At the r2SCAN meta-GGA level, Ca4Pd5P5 (calcium palladium phosphide) (Cmcm, No. 63) shows a distance between nearest phosphorus atoms of 2.22 Å, a nearest-neighbour bond length d(Pd–P) of 2.33 Å, a nearest-neighbour bond length d(Ca–Pd) of 3.06 Å and a nearest-neighbour bond length d(Ca–P) of 3.07 Å.

At the r²SCAN+rVV10 level, C24H32CuN8O4S2 (P-1, No. 2) shows a formation enthalpy of -0.18 eV/atom.

At the r²SCAN+rVV10 level, intermetallic Sr8SnBi5 (I-4, No. 82) shows a Sn 5s orbital occupancy per atom of 1.8, an EF-referenced center of mass of the occupied Sn 5s partial DOS of -6.81 eV, a Sn 5p orbital occupancy per atom of 3.5, an EF-referenced center of mass of the occupied Sn 5p partial DOS of -1.29 eV, a Bi 6s orbital occupancy per atom of 1.8 and an EF-referenced center of mass of the occupied Bi 6s partial DOS of -9.82 eV.

At the r2SCAN meta-GGA level, intermetallic Nb3CrMn2 (P4/mmm, No. 123) shows a magnetic polarization J of 0.10 T and a spin polarization at the Fermi level of -27 %.

At the r2SCAN meta-GGA level, Cs2Li2PuO4 (cesium lithium plutonium oxide) (C2/m, No. 12) shows a net magnetic moment μ of 0.00 Bohr magnetons per atom.

At the r²SCAN shifted to the HSE06 gap level, La2CuInS5 (lanthanum copper indium sulfide) (Cmc21, No. 36) shows a zero-frequency electronic refractive index of 2.87, a high-frequency dielectric constant of 8.21, an index of refraction at 589 nm of 3.23, a Δn (long-wavelength limit) of 0.156, a birefringence (λ = 589 nm) of 0.397 and a direct absorption edge (α = 1 μm⁻¹) of 1.55 eV.

According to r2SCAN meta-GGA, intermetallic Lu2Co17 (P63/mmc, No. 194) has a volume per atom of 12.3 Å3/atom.

According to r2SCAN meta-GGA, HoNiSi2 (holmium nickel silicide) (Cmcm, No. 63) has a Ho 5d orbital occupancy per atom of 2.4, an EF-referenced center of mass of the occupied Ho 5d partial DOS of -3.06 eV, a Ni 3d orbital occupancy per atom of 8.9, an EF-referenced center of mass of the occupied Ni 3d partial DOS of -2.73 eV, a Si 3p orbital occupancy per atom of 2.9 and an EF-referenced center of mass of the occupied Si 3p partial DOS of -3.90 eV.

At the r2SCAN meta-GGA level, MnCuGa (P63/mmc) shows a nearest-neighbour bond length d(Cu–Ga) of 2.40 Å and a distance between nearest manganese atoms of 2.75 Å.

According to r2SCAN meta-GGA, intermetallic NbVRh6 (P4/mmm, No. 123) has an interband imaginary permittivity ε″ at 3 eV of 29 and an interband imaginary permittivity ε″ at 5 eV of 6.6.

At the r2SCAN meta-GGA level, SrPmAgS3 (strontium promethium silver sulfide) (P21/m, No. 11) shows an effective mass of electrons of 0.52 m₀.

At the r²SCAN+rVV10 level, Bi2 Cu2 O4 Sc1 Se2 (I4/mmm, No. 139) shows a Bi 6s orbital occupancy per atom of 1.7, an EF-referenced center of mass of the occupied Bi 6s partial DOS of -9.46 eV, a Bi 6p orbital occupancy per atom of 1.5, an EF-referenced center of mass of the occupied Bi 6p partial DOS of -4.72 eV, a Cu 3d orbital occupancy per atom of 9.7 and an EF-referenced center of mass of the occupied Cu 3d partial DOS of -2.56 eV.

According to r²SCAN+rVV10 shifted to the HSE06 gap, C20H26N10O14 (P-1, No. 2) has a zero-frequency electronic refractive index of 1.87, a high-frequency dielectric constant of 3.48, an index of refraction at 589 nm of 1.99, a Δn (long-wavelength limit) of 0.501, a birefringence (λ = 589 nm) of 0.659 and a constringence of 7.0.

At the r²SCAN+U shifted to the HSE06 gap level, Ac2CdMnO6 (actinium cadmium manganese oxide) (C2/m, No. 12) shows a direct absorption edge (α = 1 μm⁻¹) of 3.45 eV, a theoretical absorption edge offset above Eg of 0.17 eV, a direct absorption edge (α = 10 μm⁻¹) of 3.65 eV, a direct contribution to the absorption coefficient at 589 nm of 0.00 per μm and an ideal solar conversion efficiency of a 0.5 micron thick PV cell without phonon-assisted absorption of 1.4 %.

At the r2SCAN meta-GGA level, the 119Sn Mössbauer spectrum of Zr6PtSn (Pm-3) shows a Sn IS vs. CaSnO3 or SnO2 of 1.55 mm/s and a Mössbauer quadrupole splitting of tin of 0.00 mm/s.

At the r²SCAN+rVV10 level, La6SiSe3S2 (C2/m) shows a volume per atom of 27.6 Å3/atom.